r²SCAN shifted to the HSE06 gap predicts that ReGaGe (I4mm, tetragonal) has a long-wavelength index of refraction of 4.55, an optical dielectric constant of 20.7, a n at 589 nm of 5.08, a birefringence Δn at long wavelengths of 0.254, a 589 nm birefringence of 0.981 and an E_onset (direct absorption, α = 1/μm) of 0.92 eV.
DFT (r2SCAN) gives CoAl2 (P-62m, hexagonal) a Drude plasma energy ħΩ_p of 3.99 eV, a r.m.s. Fermi speed of 5.03 ×10⁵ m/s, a product of electrical resistivity ρ and carrier mean free path λ of 17.3 ×10⁻¹⁶ Ω m², an ωp,min of 3.09 eV, a maximum plasma energy ħω_p of 4.38 eV and a ρλ product along the best axis of 15.2 ×10⁻¹⁶ Ω m².
r²SCAN+U+rVV10 predicts that Hg3VO2F6 (C2/m) has a volume of 15 A^3/atom.
DFT (r2SCAN) predicts that Y2Nb4Ga3C3 (C2/c) has a ρλ along the worst axis of 37.7 ×10⁻¹⁶ Ω m² and a degree of spin polarization of the current of 8 %.
r²SCAN+U shifted to the HSE06 gap gives BiNiB3O7 (Aem2, orthorhombic) an index of refraction for a-polarized light (589 nm) of 2.02, a refractive index for 589 nm light polarised parallel to the b-axis of 2.02 and a refractive index along the c axis at 589 nm of 1.98.
DFT (r2SCAN) predicts that NiRh5Al6 (Immm) has a total magnetic moment per atom of 0.0 μB/atom.
r²SCAN+rVV10 gives La4Y3ScTe8 (R-3m, rhombohedral) a Fermi-level DOS including spin-orbit effects of 0.62 per eV per atom.
r²SCAN+U gives CaYFe2O6 (Pmn21, orthorhombic) a theoretical electronic band gap of 0.3 eV.
r²SCAN+rVV10 gives RbNa2Te4 (C2/c, monoclinic) a dNN(Te–Te) of 3.00 angstrom, a distance between the nearest sodium and tellurium atoms of 3.19 angstrom and a distance between the nearest rubidium and tellurium atoms of 3.69 angstrom.
DFT (r2SCAN) gives TaNi15Ge4 (P4/mmm) a Fermi-level DOS including spin-orbit effects of 0.21 per eV per atom.
r²SCAN+rVV10 gives AgTa2Te4 (Pm) a density of states at the Fermi level of 0.39 per eV per atom.
r²SCAN+U predicts that Ti2V2O7 (P1, triclinic) has an electron DOS mass mde of 4.7 m₀, a CB effective density of states at room temperature of 2.6e+20 cm⁻³, an energy offset of the next same-spin conduction band of 0.08 eV, an energy offset to the CBM of the other spin channel of 0.07 eV, a mh* of 4.1 m₀ and a mh* (DOS) of 3.3 m₀.
r²SCAN+rVV10 shifted to the HSE06 gap gives C10H9N3O2S2 (P-1, triclinic) a theoretical absorption edge offset above Eg of 0.09 eV, an E_onset (direct absorption, α = 10/μm) of 2.46 eV, an absorption coefficient at 589 nm from direct transitions of 0.00 per μm and a theoretical maximum power conversion efficiency of a 0.5 μm thick solar cell from direct absorption of 14.6 %.
DFT (r2SCAN) predicts that La2Ir4CuSi3 (P-4m2) has a theoretical electronic band gap of 0.0 eV.
DFT (r2SCAN) gives TiPd5 (Cmmm, orthorhombic) a density of states at the Fermi level of 0.47 per eV per atom.
DFT (r2SCAN) gives Si2(CN2)N2 (Aea2, orthorhombic) (remark: elastically unstable) a density ρ of 2.23 g/cm3.
DFT (r2SCAN) predicts that Cr4Ru (I4/m, tetragonal) has a Cr 3d PDOS at EF (states/eV/Cr atom) of 0.42 and a Ru 4d PDOS at EF (states/eV/Ru atom) of 0.81.
DFT (r2SCAN) predicts that La2FeRu3 (R-3m) has a real dielectric function ε1(633 nm) of -8.6 and an imaginary permittivity ε″ at 633 nm of 26.
r²SCAN+rVV10 predicts that C24H44N2O4 (P-1, triclinic) has a N 2p electron count per atom (filled states) of 3.6 and a nitrogen 2p band centre (filled states only, valence band top at zero) of -4.12 eV.
DFT (r2SCAN) predicts that BaMnRhO6 (P312) has a Ba 5p electron count per atom (filled states) of 5.9, a barium 5p band centre (filled states only, valence band top at zero) of -10.75 eV, a Mn 3d electron count per atom (filled states) of 4.8, a manganese 3d band centre (filled states only, valence band top at zero) of -3.44 eV, a Rh 4d electron count per atom (filled states) of 6.5 and a rhodium 4d band centre (filled states only, valence band top at zero) of -4.70 eV.
r²SCAN shifted to the HSE06 gap predicts that Ba2InF8 (P-1, triclinic) has an E_onset (direct absorption, α = 1/μm) of 3.65 eV, a theoretical absorption edge offset above Eg of 0.03 eV, an E_onset (direct absorption, α = 10/μm) of 3.96 eV, an absorption coefficient at 589 nm from direct transitions of 0.00 per μm and a theoretical maximum power conversion efficiency of a 0.5 μm thick solar cell from direct absorption of 0.7 %.
DFT (r2SCAN) gives BaLaGaO4 (P212121, orthorhombic) a conduction-band effective mass of 1.10 m₀.
DFT (r2SCAN) predicts that Y2V4Zn3N3 (C2/c, monoclinic) has a density of states at the Fermi level of 0.37 per eV per atom.
r²SCAN+rVV10 predicts that NbSeS (P63mc, hexagonal) has an electron DOS mass mde of 7.5 m₀, a CB effective density of states at room temperature of 5.1e+20 cm⁻³, an energy offset of the next same-spin conduction band of 0.00 eV, a mh* of 3.3 m₀, a mh* (DOS) of 8.6 m₀ and a VB effective density of states at room temperature of 6.3e+20 cm⁻³.
DFT (r2SCAN) predicts that TlIF6 (R-3m, rhombohedral) has a mean atoms-in-molecules (AIM) charge on Tl of 0.95 e, a mean atoms-in-molecules (AIM) charge on I of 3.10 e and a mean atoms-in-molecules (AIM) charge on F of -0.67 e.
r²SCAN+rVV10 gives C16H14N4O2S (P-1, triclinic) a C 2p electron count per atom (filled states) of 2.8, a carbon 2p band centre (filled states only, valence band top at zero) of -5.07 eV, a H 1s electron count per atom (filled states) of 0.7, a hydrogen 1s band centre (filled states only, valence band top at zero) of -5.70 eV, an O 2p electron count per atom (filled states) of 4.8 and an oxygen 2p band centre (filled states only, valence band top at zero) of -4.39 eV.
DFT (r2SCAN) gives Pd12In3Sn (P4/mmm, tetragonal) a volume of 16 A^3/atom.
r²SCAN+rVV10 gives C14H36Cd2Cl8N6 (P-1, triclinic) a N 2p electron count per atom (filled states) of 3.6, a nitrogen 2p band centre (filled states only, valence band top at zero) of -6.91 eV, a H 1s electron count per atom (filled states) of 0.6, a hydrogen 1s band centre (filled states only, valence band top at zero) of -5.92 eV, a Cd 4d electron count per atom (filled states) of 10 and a cadmium 4d band centre (filled states only, valence band top at zero) of -7.36 eV.
r²SCAN+rVV10 predicts that C9H10Br3NO (P-1) has a magnitude of CQ(N) of 5.04 MHz and a frequency of the uppermost N NQR line of 3.87 MHz.
r²SCAN+U+rVV10 gives C6H10BaNiO11 (Cc, monoclinic) an elastic constant C11 of 34.8 GPa, an elastic constant C12 of 21.9 GPa, an elastic constant C13 of 16.3 GPa, an elastic constant C22 of 47.1 GPa, an elastic constant C23 of 12.2 GPa and an elastic constant C33 of 47.9 GPa.
r²SCAN+U predicts that K2Ni(CO3)2 (R-3m, rhombohedral) has an energy separation to the next valence band of the same spin of 0.15 eV.
DFT (r2SCAN) gives ScZrB24 (R-3m, rhombohedral) a B0 of 232 GPa.